compound  symmetry  method  result
MgCoGa4  Pmma  r²SCAN  mean Bader charge (Mg) 1.59 e; mean Bader charge (Co) -0.83 e; mean Bader charge (Ga) -0.19 e
C26H32Cl2N4NiO2  P-1  r2SCAN+rVV10  elastic constant (C24) 3.8 GPa; elastic constant (C25) 2.6 GPa; elastic constant (C26) 0.5 GPa; elastic constant (C34) 0.3 GPa; elastic constant (C35) 4.4 GPa; elastic constant (C36) -0.5 GPa
Tl2MnCl6  Fm-3m  r2SCAN+U+rVV10  electron effective mass 1.10 m_e
La2MgAu4Sn  P-3m1  r²SCAN  mean Bader basin volume (La) 21.9 Å³; mean Bader basin volume (Mg) 7.9 Å³; mean Bader basin volume (Au) 28.1 Å³; mean Bader basin volume (Sn) 26.0 Å³
NaBa2LaF8  I-4m2  r²SCAN  volume 17.6 Å³/atom
Li4PaPu3S8  R-3m  r²SCAN  computed band gap with spin-orbit coupling 0.00 eV
YScZn  I4mm  r²SCAN  largest spin moment within a sphere 0.18 μB
ZrMn4Ge6  Fmm2  r²SCAN  largest spin moment within a sphere 2.30 μB; best other order less best altermagnet -64 meV per magnetic atom
Y3Mg2C  Cmmm  r²SCAN  formation energy -0.22 eV/atom
Sr2Rh4InSb3  P-4m2  r²SCAN  density 8.05 g/cm³
Mg3Au4Al7  C2/m  r²SCAN  elastic constant (C11) 138 GPa; elastic constant (C12) 64.8 GPa; elastic constant (C13) 69.5 GPa; elastic constant (C22) 156 GPa; elastic constant (C23) 84.4 GPa; elastic constant (C33) 137 GPa
BaSrZn2  P4/mmm  r²SCAN  plasma frequency 4.32 eV; rms Fermi velocity 5.86 ×10⁵ m/s; resistivity times mean free path 16.3 ×10⁻¹⁶ Ω m²; lowest plasma frequency 3.76 eV; highest plasma frequency 4.57 eV; resistivity times mean free path along best axis 14.9 ×10⁻¹⁶ Ω m²
Ca2NiGa  R3m  r2SCAN+rVV10  elastic constant (C11) 57.4 GPa; elastic constant (C12) 45.0 GPa; elastic constant (C13) 19.2 GPa; elastic constant (C33) 30.2 GPa; elastic constant (C44) 8.5 GPa; elastic constant (C14) 4.2 GPa
Cs3CePm3S8  R-3m  r2SCAN+rVV10  formation energy -2.12 eV/atom
Lu2AlSi2  Immm  r²SCAN  computed band gap 0.00 eV
Ta2NiSe4S2  C2/m  r2SCAN+rVV10  elastic constant (C11) 41.2 GPa; elastic constant (C12) 11.4 GPa; elastic constant (C13) 20.9 GPa; elastic constant (C22) 177 GPa; elastic constant (C23) 28.7 GPa; elastic constant (C33) 159 GPa
K2MgHgI6  P1  r2SCAN+rVV10  field gradient Vzz (Mg) -1.34 ×10²¹ V/m²; field gradient's asymmetry (Mg) 0.49; quadrupole coupling size (Mg) 6.44 MHz; highest NQR line (Mg) 1.85 MHz
Pd4AgSn  C2/m  r²SCAN  states at Fermi level with spin-orbit coupling 0.39 per eV per atom
EuB6  Pm-3m  r2SCAN+U  mean spins with what they induce (Eu) 6.99 μB
Pt2O3F2  P-1  HSE  computed least direct gap 0.97 eV
BaAu2BiP  P21/m  r2SCAN+rVV10  plasma frequency 3.76 eV; rms Fermi velocity 8.89 ×10⁵ m/s; resistivity times mean free path 32.9 ×10⁻¹⁶ Ω m²; lowest plasma frequency 0.79 eV; highest plasma frequency 4.69 eV; resistivity times mean free path along best axis 20.8 ×10⁻¹⁶ Ω m²
LaY2S3  P-3m1  r²SCAN  mean Bader basin volume (La) 22.9 Å³; mean Bader basin volume (Y) 15.3 Å³; mean Bader basin volume (S) 27.2 Å³
FeCoIrGa  F-43m  r²SCAN  magnetic moment 1.25 μB/atom
FrCoO2  Cmcm  r2SCAN+U  formation energy -1.34 eV/atom